Compound, Space group, Theory, OH adsorption free energy [eV], Overpotential for the oxygen evolution reaction (OER) [V], ΔG(OH* → O*) [eV], abs(ΔG_O* − ΔG_OH* − 1.6 eV) [eV]
InWO4, "Cmmm, No. 65", r²SCAN+U, -0.55, 2.02, 0.24, 1.36